Simulation summary

Compound & Symmetry & Theory & Result \\
\hline
tetragonal SnMgP$_{2}$ & I$\bar{4}$2d & ensemble Monte Carlo (on r2SCAN's valleys corrected by HSE06) & average electron velocity over the first 50 nm at 100 kV/cm 1.51 10⁷ cm/s; electron v$_{d}$ (100 kV/cm) 0.71 10⁷ cm/s \\
AlVO4 & P-1 & r2SCAN, quasi-harmonic to first order & mean linear thermal expansion coefficient at 300 K from r2SCAN 2.9 10⁻⁶/K; average linear thermal expansion coefficient from 300 to 1000 K calculated with r2SCAN 4.4 10⁻⁶/K; thermodynamic Gruneisen parameter γ$_{th}$ at T = 300 K from the r2SCAN meta-GGA 0.44; constant-volume thermal pressure coefficient at 300 K from the r2SCAN functional 1.04 MPa/K \\
orthorhombic SbAsSe$_{3}$ & Pnma & r2SCAN, on the structure from r2SCANh, of the electrons alone, at long wavelengths & refractive index n (r2SCAN) 3.836; r2SCAN birefringence 1.228 \\
trigonal NbTi$_{2}$O$_{6}$ & P$\bar{3}$1m & r2SCAN & maximum local magnetic moment 0.25 Bohr magnetons; spontaneous magnetization 0.12 T; abs((N_↑ − N_↓)/(N_↑ + N_↓)) at E$_{F}$ 91 %; E(lowest non-FM order) − E(FM) 10 meV per magnetic atom \\